Simulation summary

With r2SCAN, we obtain for N on O's site in amorphous In-Ga-Zn oxide (In:Ga:Zn = 2:1:3) (at an O site originally bonded to Ga at 1.89 Å, In at 2.09 Å, In at 2.19 Å) (remark: a learned potential made the glass; not checked against measurements, and a related check on crystals missed; a single hole may be bound too weakly; one site in one model; may include the glass's own relaxation) a donor ionization energy (+1/0) of 0.26 eV, an acceptor level (0/−1) below Ec of 0.08 eV, a donor level (+1/0) above Ev of 0.75 eV and an acceptor ionization energy (0/−1) of 0.92 eV.
With HSE06, we obtain for a peroxide defect (q = +2) formed by hole self-trapping in amorphous In-Zn oxide with In:Zn = 1:2 (on atoms within a few Å of an O site at the top of the valence band, originally bonded to Zn at 1.89 Å, Zn at 2.00 Å, In at 2.17 Å, In at 2.51 Å) (remark: a learned potential made the glass; not checked against measurements, and a related check on crystals missed; one site in one model; includes a lasting rearrangement of the glass) a transition level (+2/0) below Ec of 1.40 eV and a transition level (+2/0) above Ev of 0.61 eV.